formula, symmetry, system, method, remark, result
Ca₃W₂N₆, "I4/mmm, #139", -2.4% equibiaxial strain in (001), DFT (r2SCAN), -, frequency of the lowest Γ-point optical mode (negative values denote imaginary frequencies) 72.42 cm⁻¹
BeZn₄S₃Te₂, "R3m, #160", +1% equibiaxial strain in (101̄0), DFT (r2SCAN), without LO-TO splitting, highest optical phonon frequency at Γ 501 cm⁻¹
MgTi₃N, "Pm3̄m, #221", -, DFT (r2SCAN), -, average volume per atom 14.6 A^3/atom
AlB₂As₂Sb, "P3m1, #156", -, AFQMC, -, atomisation energy per atom 4.048 eV/atom
InGaSSe₂, "Cc, #9", -, DFT (r2SCAN), -, electron band mass 0.26 m0
Nb₅Al₃, "Cmmm, #65", same cell size and shape as Nb₅In₃, DFT (r2SCAN), -, mean density of states in a window of roughly ±0.2 eV centred on E_F 0.679 states/eV per atom
ZrNbSn, I4/mmm, -, DFT-PBEsol, without LO-TO splitting, highest optical phonon frequency at Γ 243 cm⁻¹
Al₃Ga₅P₃As₄Sb, "Pm, #6", -, PBEsol+D3, -, calculated band gap E_g 0.48 eV
BAl3P2Sb2, Cm, -, hybrid DFT (HSE06), doubtful, calculated band gap E_g 0.27 eV
HfSe₂IBr, "C2, #5", -, MACE-MPA-0+D3(BJ) (machine-learned potential), -, formation energy -1.17 eV/atom
Cu₃AgCl₄, "I4̄2m, #121", -, hybrid DFT (HSE06), -, average volume per atom 21.9 A^3/atom
BaCu₃B₂, "P6/mmm, #191", -, DFT-PBEsol, -, in-plane ρ_0 × λ (⊥ c) 14.28 10⁻¹⁶ Ω m²; ρλ along the c-axis 11.49 10⁻¹⁶ Ω m²; Poisson's ratio (Hill) 0.268; polycrystalline longitudinal elastic wave velocity v_l 5.522 km/s; v_t (polycrystal) 3.107 km/s; Debye temperature derived from elastic moduli 437.3 K
HfGa7, Fm-3m, -, hybrid DFT (HSE06), -, calculated band gap E_g 0.00 eV
Sc₄Zr₂Cr₂ON, "I4/mmm, #139", -, DFT (r2SCAN), doubtful; without LO-TO splitting, highest optical phonon frequency at Γ 511 cm⁻¹
NbWSe₄, "Cm, #8", same cell size and shape as NbWTe₄, rVV10, -, mean density of states in a window of roughly ±0.2 eV centred on E_F 0.598 states/eV per atom
Zr₂Al, "Amm2, #38", -, AM05, -, mean density of states in a window of roughly ±0.4 eV centred on E_F 0.834 states/eV per atom
RuAl₂, "I4/mmm, #139", -, DFT (r2SCAN), -, Hill-averaged shear modulus G_H 137.4 GPa; Young's modulus (Voigt–Reuss–Hill average) 330.5 GPa; second-order elastic constant C11 325.1 GPa; second-order elastic constant C12 117.4 GPa; second-order elastic constant C13 119.3 GPa; second-order elastic constant C33 302.7 GPa
SrPdAuSi2, F222, -, PBEsol+DMFT, -, long-time d-shell moment in the paramagnet (maximum over sites) 0.013 μ_B; max. instantaneous d moment 0.677 μ_B; mass enhancement m*/m 1.006
Li3CoO4, Cmmm, -, HISS, not the ground state, magnetization M 0.25 Bohr magnetons per atom
Ga₄SiGeTe₂, "I4̄, #82", -, DFT-PBEsol, -, polycrystalline longitudinal elastic wave velocity v_l 4.330 km/s; v_t (polycrystal) 2.479 km/s; Debye temperature derived from elastic moduli 277.2 K
TaNbGe, "I4mm, #107", -, PET-OMat-S (machine-learned potential), -, second-order elastic constant C44 75.46 GPa; Poisson's ratio (Hill) 0.296; polycrystalline longitudinal elastic wave velocity v_l 5.053 km/s; v_t (polycrystal) 2.722 km/s; Debye temperature derived from elastic moduli 349.4 K
BaCuGe₃, "I4mm, #107", -, rev-vdW-DF2, -, second-order elastic constant C33 94.88 GPa; second-order elastic constant C44 39.05 GPa; Poisson's ratio (Hill) 0.280; polycrystalline longitudinal elastic wave velocity v_l 3.906 km/s; v_t (polycrystal) 2.159 km/s; Debye temperature derived from elastic moduli 254.4 K
IrRhPt₁₀, "C2/m, #12", "(001) plane strained biaxially by +4.5%, remaining dimensions unchanged", DFT (r2SCAN), without LO-TO splitting, highest optical phonon frequency at Γ 155 cm⁻¹
RbMgSb, "P4/nmm, #129", -, hybrid DFT (HSE06), -, calculated band gap E_g 1.64 eV